DFT results

With r²SCAN, we obtain for CaZn3In intermetallic [Fmm2, #42] a lattice parameter a of 6.002 Å, a cell length b of 6.014 Å, a c-axis lattice parameter of 11.43 Å, a ρ_calc of 5.649 g/cc, a mean nearest-neighbour (NN) spacing of 2.691 Å and an average nearest-neighbor distance around In (CN = 5) of 2.708 Å.